Computed values

When Si incorporated on the N sublattice in In5N2As3 (Cm, monoclinic) (1 in 6) is calculated with DFT (PBEsol), the density of states within about 0.4 eV of the Fermi level is 0.194 states/eV per atom.